First-principles data

Cu diffusion along the Σ7 (0001) twist grain boundary in hcp Ru by GGA-PBEsol (remark: the same calculation in r2SCAN missed its lab check) → segregation energy from its most stable site in bulk Ru (negative if bound) -0.58 eV